crystal & symmetry & case & method & remark & result \\
\hline
CdTe₄Zn₃ & #1 & neutral Zn_Cd center, 32-atom cell, chemical potentials of the pure elements & PBEsol & - & defect formation energy -0.1 eV \\
RhSi₂Y₂ & #12 & neutral Y_Rh center, supercell of 30 atoms & TM & - & density of states within about 0.4 eV of the Fermi level 0.639 states/eV per atom \\
AsBa₂ & #225 & neutral V_Ba center, supercell of 24 atoms & rev-vdW-DF2 & - & density of states within about 0.4 eV of the Fermi level 0.648 states/eV per atom \\
La₆P₂S₃Si & #12 & neutral Siᵢ center, supercell of 36 atoms & HSE06 & - & density of states within about 0.4 eV of the Fermi level 0.302 states/eV per atom \\
NbTa₄W₅ & #123 & Hf_Nb center, 1-in-4 replacement & r²SCAN & - & density of states within about 0.4 eV of the Fermi level 0.771 states/eV per atom \\
Ca₂SrTe₃ & #71 & (001)-oriented surface, 6.8 Å thick film & HSE06 & - & computed band gap 1.5 eV \\
C₂Ge₄Si₅Sn & #1 & neutral V_Ge center (site 2 of 4), 24-atom cell, chemical potentials of the pure elements & PBEsol & - & defect formation energy -0.8 eV \\
Ba₂Mg₄SbSn₃ & #115 & Ge_Sb center, 1-in-4 replacement & BEEF-vdW & doubtful & density of states within about 0.4 eV of the Fermi level 0.268 states/eV per atom \\
BiCLa₃ & #221 & - & PBEsol & - & Poisson's ratio (Hill average) 0.249; longitudinal speed of sound in a polycrystal 3.923 km/s; transverse speed of sound in a polycrystal 2.267 km/s; elastic Debye temperature 248.7 K \\
NbRh & #123 & Cr_Nb center, 1-in-16 replacement & PBEsol & - & density of states within about 0.4 eV of the Fermi level 0.810 states/eV per atom \\
Cu₁₁Sb₃ & #6 & neutral V_Cu center (site 4 of 11), supercell of 28 atoms & PBEsol & - & density of states within about 0.4 eV of the Fermi level 0.271 states/eV per atom \\
Ir₅Ti₆W & #65 & (010)-oriented surface, 19.3 Å thick film & HSE06 & - & density of states within about 0.2 eV of the Fermi level 0.382 states/eV per atom \\
KSe₆U₂ & #71 & - & PBEsol & - & density of states within about 0.4 eV of the Fermi level 1.291 states/eV per atom; spin polarisation near the Fermi level 87.17 %; largest spin moment on one atom 1.696 μB \\
Hf₂N₄Zr₃ & #164 & (101̄1)-oriented surface, 8.2 Å thick film & r²SCAN & - & density of states within about 0.2 eV of the Fermi level 0.370 states/eV per atom \\
CaGeP2O8 & C2/c & Bi substituting for Ge, 1 in 4 & HSE06 & - & computed widest gap near the Fermi level 3.428 eV; computed gap between filled and empty levels 1.151 eV; net spin moment of the cell 1 μB; largest spin moment on one atom 0.184 μB \\
Ba₂O₆TiZr & #99 & neutral V_Ba center, supercell of 30 atoms & r²SCAN & - & net spin moment of the cell 2 μB; largest spin moment on one atom 0.208 μB \\
InTi₃ & #223 & - & OFR2 & - & density of states within about 0.4 eV of the Fermi level 1.410 states/eV per atom \\
HfMoN₂ & #62 & - & PET-OMat-S (machine-learned potential) & - & bulk modulus 295 GPa \\
BeP₂ & #15 & Sc_Be center (site 2 of 2), 1-in-8 replacement & HSE06 & doubtful: it includes the strain energy of another functional's geometry & substitution energy 1.5 eV \\
Sb₃ScSe₄Te₂ & #8 & free-standing 2D crystal, 1-layer-thick film & LDA & doubtful & electron affinity 5.0 eV \\
Ge5S2Se2Te & Cm & (010) surface, 5.9 Å film & r²SCAN & doubtful: it includes the strain energy of another functional's geometry & surface energy 0.3 J/m2 \\
AsCa₂Li₈P₃ & #6 & - & LMBJ & - & hole mass (harmonic mean over directions) 0.493 m_e \\
CuSb₂U & #129 & (100)-oriented surface, 6.4 Å thick film & r²SCAN & - & work function 4.2 eV \\
Cd8S7Se & Pmm2 & neutral Cd interstitial, 32-atom cell, from the pure elements & r²SCAN+D3(BJ)-ATM & - & defect formation energy 2.9 eV \\
F₄PbPd & #140 & Fe_Pd center, 1-in-4 replacement & PBEsol+SOC & - & net spin moment of the cell 4.088 μB; largest spin moment on one atom 3.696 μB; largest orbital moment on one atom, in size 0.025 μB \\
AlHf₂Ni₄Zn & #164 & (101̄0)-oriented surface, 10.5 Å thick film & r²SCAN+rVV10 & - & density of states within about 0.2 eV of the Fermi level 0.539 states/eV per atom \\
BaIn₅Rh₂ & #71 & - & HSE06 & - & computed band gap 0.0 eV \\
Al₂GeO₉Ti₂ & #12 & S_O center (site 3 of 7), 1-in-18 replacement & r²SCAN50 & - & computed widest gap near the Fermi level 4.627 eV; computed gap between filled and empty levels 4.627 eV \\
Hf₂MgS₄ & #12 & (110)-oriented surface, 10.2 Å thick film & PBEsol & - & surface energy 0.9 J/m2 \\
AlGaInSb₃ & #38 & - & r²SCAN & - & density of states within about 0.4 eV of the Fermi level 0.324 states/eV per atom \\
B7N4P3 & Cm & sheet, 2 layers & rVV10 & doubtful & electron affinity 3.5 eV \\
B₄RuU & #65 & neutral V_U center, 24-atom cell, chemical potentials of the pure elements & HSE06 & doubtful: it includes the strain energy of another functional's geometry & defect formation energy 2.9 eV \\